Simulation summary

According to RPBE//rev-vdW-DF2, Rh(CH2CHCHCH2)Cp adsorbed on Rh(211) precovered with 7.3 CO per nm² (1.78 nm² cell) (remark: the same calculation in rev-vdW-DF2 missed its lab check on clean surfaces) has a formation energy (against Rh(CH2CHCHCH2)Cp(g)) of 0.02 eV.